the reaction 3 MoO2Cl2(g) + 4 NH3(g) → Mo(s) + 2 MoOCl3(g) + 2 H2(g) + 2 N2(g) + 4 H2O(g) by RPBE//rev-vdW-DF2 (remark: this method missed its lab check, putting depositions too far uphill) => electronic reaction energy 4.16 eV, reaction free energy with each gas at 1 bar (200 °C) 1.55 eV, reaction free energy with each gas at 1 bar (300 °C) 1.11 eV, reaction free energy with each gas at 1 bar (400 °C) 0.67 eV
the reaction 6 AlH3(N(CH3)3)(g) + 2 WOF4(g) → W(s) + WO2F2(g) + 6 AlF(g) + 6 N(CH3)3(g) + 9 H2(g) by rev-vdW-DF2 (remark: this method missed its lab check, putting depositions too far uphill) => electronic reaction energy 3.83 eV, reaction free energy with each gas at 1 bar (200 °C) -5.71 eV, reaction free energy with each gas at 1 bar (300 °C) -7.56 eV, reaction free energy with each gas at 1 bar (400 °C) -9.41 eV
reaction Ti(CH3)2Cp2(g) + 2 SiH3CH3(g) → TiSi2(s) + 2 CpH(g) + 4 CH4(g) by optB88-vdW//rev-vdW-DF2 (remark: this method missed its lab check, putting depositions too far uphill) => electronic reaction energy -1.51 eV, reaction free energy with each gas at 1 bar (200 °C) -3.02 eV, reaction free energy with each gas at 1 bar (300 °C) -3.39 eV, reaction free energy with each gas at 1 bar (400 °C) -3.73 eV
reaction Cu(acac)2(g) + 3/2 O2(g) → Cu(s) + 2 CH3C(O)CHO(g) + 2 CH2CO(g) + H2O(g), acac: acetylacetonate by rev-vdW-DF2 (remark: this method missed its lab check, putting depositions too far uphill) => electronic reaction energy -1.42 eV, reaction free energy with each gas at 1 bar (200 °C) -3.95 eV, reaction free energy with each gas at 1 bar (300 °C) -4.41 eV, reaction free energy with each gas at 1 bar (400 °C) -4.87 eV
reaction Ir(MeCp)(chd)(g) + 41/3 O2(g) → Ir(s) + 12 CO2(g) + 25/6 H2(g) + 10/3 H2O(g), chd: 1,3-cyclohexadiene by rev-vdW-DF2 (remark: this method missed its lab check, putting depositions too far uphill) => electronic reaction energy -56.07 eV, reaction free energy with each gas at 1 bar (200 °C) -59.11 eV, reaction free energy with each gas at 1 bar (300 °C) -59.67 eV, reaction free energy with each gas at 1 bar (400 °C) -60.25 eV
reaction ZrF4(g) + 4 SiH3N(CH3)2(g) → ZrSi2(s) + 4 CH3NCH2(g) + 2 SiF2(g) + 8 H2(g) by rev-vdW-DF2 (remark: this method missed its lab check, putting depositions too far uphill) => electronic reaction energy 7.70 eV, reaction free energy with each gas at 1 bar (200 °C) 1.32 eV, reaction free energy with each gas at 1 bar (300 °C) 0.20 eV, reaction free energy with each gas at 1 bar (400 °C) -0.93 eV